ZnNi3O8Se2 in R-3m, temperature: 300
functional: Boltzmann equation in r2SCAN+U
remark: without scattering by spins
κl,avg (300 K, phonon BTE, r2SCAN+U): 7.41 W/m·K
lattice thermal conductivity along the least conductive direction at 300 K (r2SCAN+U): 5.69 W/m·K
r2SCAN+U anisotropy ratio (max/min) of the lattice thermal conductivity at 300 K: 1.5